## Fe3O4 (space group Fd-3m)
LDA results
remark: doubtful: it includes the strain energy of another functional's geometry
formation energy per atom: -1.49 eV/atom
experimental value: formation enthalpy -1118 kJ/mol, or -1.655 eV/atom (magnetite, 298 K)

## CoZrSi2 (space group Pmn21)
r2SCAN+rVV10 results
remark: doubtful: it includes the strain energy of another functional's geometry
formation energy per atom: -0.63 eV/atom

## BaCaZr2O6 (space group P4/mmm)
r2SCAN results
remark: doubtful: it includes the strain energy of another functional's geometry
formation energy per atom: -3.53 eV/atom

## Ba2ZnTeO6 (space group Fm-3m)
PBE results
formation energy per atom: -1.95 eV/atom

## Cd2HfSnO6 (space group R3)
SevenNet-0 (machine-learned potential) results
formation energy per atom: -2.01 eV/atom

## PbNbO3 (space group Pm-3m)
PBEsol results
formation energy per atom: -2.11 eV/atom

## CsTeSeO6 (space group Imma)
r2SCAN results
remark: doubtful: it includes the strain energy of another functional's geometry
formation energy per atom: -1.07 eV/atom

## HfTi2GeO8 (space group Pmm2)
PBEsol results
formation energy per atom: -2.89 eV/atom

## AlGaCuS4, sheet
WC results
remark: doubtful: it includes the strain energy of another functional's geometry
formation energy per atom: -0.60 eV/atom

## Fe2Ag4GaSi (space group R-3m)
PBEsol results
remark: doubtful: it includes the strain energy of another functional's geometry
formation energy per atom: 0.35 eV/atom

## Ti3TaSi8 (space group Cm)
r2SCAN results
formation energy per atom: -0.49 eV/atom

## alpha-Ti3AlC2
LAK results
remark: doubtful: it includes the strain energy of another functional's geometry
formation energy per atom: -0.84 eV/atom

## Cr3Pt9Ga4 (space group P4/mmm)
PBE results
formation energy per atom: -0.41 eV/atom

## MgCu2SiO4 (space group P-3m1)
SevenNet-0 (machine-learned potential) results
formation energy per atom: -1.38 eV/atom

## ordered Zr0.5Ti0.5O2 (space group P4/mmm)
MACE-MPA-0 (machine-learned potential) results
formation energy per atom: -3.15 eV/atom
experimental value: ZrTiO4 (Pbcn): formation enthalpy -2024.1 kJ/mol (298 K)

## ordered In0.2Ga0.8P (space group Imm2)
PBE results
formation energy per atom: -0.37 eV/atom